Simulation summary

gas-phase dissociation AlMe2(NMe2) → AlMe(NMe2) + CH3 | CCSD(T)//ωB97X-D3(BJ) (remark: not checked against measurements) | bond cleavage energy at 0 K: 3.57 eV
pre-reactive complex of MoO$_{2}$Br$_{2}$ and NH$_{3}$ in their gas-phase addition to form Mo(NH$_{2}$O)(OH)Br$_{2}$, spin-zero state | PBE0-D3(BJ)//ωB97X-D3(BJ) (remark: not checked against measurements) | H$_{rel}$ (298 K, separated reactants as zero): -65.3 kJ mol⁻¹
clean In0.5Ga0.5As(001)-c(4×4)β, reaction 2 As (top layer) → As2(g) + a dimer vacancy (desorption of a group V dimer) at the two atoms of one dimer (bare As and bare As), the dimer is the middle one of its block, 1.38 nm² cell | rev-vdW-DF2//r2SCAN+rVV10 (remark: not checked against measurements; for the first to leave a perfect terrace; no saddle was found; one random arrangement of the alloy) | forward activation energy: 3.54 eV
GaAs (gallium arsenide), gallium-site phosphorus, charge +1, spin 1/2, about C3v symmetry, nucleus: P with 4 As at 2.42 to 2.46 Å, part of the defect, 2.46 Å from the atom with the most spin | r2SCAN on HSE06 geometries (remark: the isotropic part lacks core polarization) | isotropic ³¹P hyperfine coupling constant: 2821 MHz | ³¹P dipolar HFC A$_{dip}$ (A∥ = A$_{iso}$ + 2A_dip): 11.9 MHz
free pair of neutral argon and potassium atoms, lowest-lying state found, measured from the free-atom dissociation limit | scalar-relativistic PBE0 (remark: not checked against measurements) | interatomic potential at 0.15 Å: 11826.8 eV | interatomic potential at 0.2 Å: 6797.3 eV | interatomic potential at 0.25 Å: 4355.3 eV | interatomic potential at 0.3 Å: 2969.9 eV | interatomic potential at 0.35 Å: 2044.2 eV | interatomic potential at 0.4 Å: 1454.7 eV
TiB$_{2}$ (titanium diboride) [P6/mmm], Ru solute, rich limits from the elemental reference phases or the onset of spontaneous vacancy formation, neglecting secondary compound phases | RPBE on r2SCAN geometries (remark: the same calculation in r2SCAN missed its lab check; may not be converged with the cell's size; this route is in doubt) | Q (V_Ti mechanism, equilibrium, Ti-rich, from the most stable site): 9.67 eV | activation energy for Ti-vacancy-mediated diffusion at equilibrium under B-rich conditions, referenced to the most stable site: 6.57 eV
gaseous N,N'-diisopropylformamidine (HiPr-fmd), N atom (bonded to 2 C), molecule in isolation | r2SCAN+rVV10 | minimum N–C bond length: 1.27 Å | distance from N to its farthest bonded C neighbor: 1.45 Å
bare (110) face of molybdenum, MoOCl4 adsorbed on a full inhibitor layer of trimethoxy(propyl)silane (bound by Si(nPr)(OMe)3 → SiC5H13O2* + CH2O* + ½ H2; 2.0 per nm²), supercell area of 1.54 nm² | optB88-vdW//r2SCAN+rVV10 (remark: not checked against measurements) | energy of molecular adsorption, with negative values meaning bound: -3.38 eV
In-Zn-O in the amorphous phase (In:Zn at. ratio 1:1), In atom (neighbours O at 2.11, 2.14, 2.18, 2.23 and 2.32 Å; nearest metal Zn at 3.03 Å; 4.65 Å from the defect) at an O vacancy (charge +1; the missing O was bonded to 2 In and 1 Zn; nearest metals In at 1.9 Å, In at 2.0 Å, Zn at 2.1 Å, Zn at 3.4 Å and Zn at 3.4 Å) | LAK on r2SCAN geometries (remark: not checked against measurements; a learned potential made the glass; it may ionize in a larger cell; the isotropic part lacks core polarization; this form is never the stable one in HSE06) | isotropic hyperfine parameter a for In-115: 142 MHz | ¹¹⁵In hyperfine coupling tensor principal component (smallest in magnitude): 139 MHz | middle eigenvalue of the In-115 hyperfine matrix (ordered by magnitude): 139 MHz | principal hyperfine parameter A$_{ii}$ of ¹¹⁵In (largest in magnitude): 149 MHz
free pair of neutral beryllium and germanium atoms, lowest-lying electronic state obtained | scalar-relativistic r2SCAN | HOMO energy at 1.4 Å: -4.76 eV | HOMO energy at 1.5 Å: -5.19 eV | HOMO energy at 1.6 Å: -5.34 eV | HOMO energy at 1.8 Å: -5.45 eV | HOMO energy at 2 Å: -5.18 eV
Si-alloyed polar Pca2₁ HfO$_{2}$ with Si on 3.12% of cation sites, stress-free, single Hf$_{31}$SiO$_{64}$ special quasirandom structure, collective polarization reversal through the nonpolar tetragonal intermediate | HSE06 on r2SCAN+rVV10 geometries (remark: not checked against measurements) | switching barrier E$_{b}$: 32.4 meV per formula unit
free pair of neutral iron and tin atoms, lowest electronic state found, classical scattering, repulsive part of the potential, Sn projectile on a stationary Fe target, lab-frame energy | scalar-relativistic r2SCAN (remark: not checked against measurements) | S$_{n}$ at 313 eV: 602 eV Å² | S$_{n}$ at 938 eV: 1120 eV Å² | S$_{n}$ at 3126 eV: 1980 eV Å² | S$_{n}$ at 9377 eV: 3180 eV Å²